Simulation summary

wurtzite AlN (P63mc), Ti on Al's site next to interstitial H, charge -1, spin 1/2, about Cs symmetry, nucleus: N with 3 Al at 1.85 to 1.86 Å and 1 Ti at 2.13 Å, 2.13 Å from the atom with the most spin by DD-PBE0 on HSE06 geometries -> ¹⁴N Fermi contact hyperfine constant -2.19 MHz, ¹⁴N anisotropic hyperfine constant b (A∥ = a + 2b) 0.96 MHz, CQ(¹⁴N) -0.53 MHz, Voronoi spin population of the atom 0.025 electrons
wurtzite gallium mononitride (#186), In_Ga-B_Ga pair, charge +1, spin 1/2, about C1 symmetry, nucleus: N with 4 Ga at 1.95 Å, 2.97 Å from the atom with the most spin by DFT-HSE06 -> ¹⁴N Fermi contact hyperfine constant 4.44 MHz, ¹⁴N anisotropic hyperfine constant b (A∥ = a + 2b) 2.56 MHz, CQ(¹⁴N) 0.23 MHz, asymmetry parameter η 0.20, Voronoi spin population of the atom 0.044 electrons, s contribution to the site's PAW-sphere spin magnetisation 0.002 electrons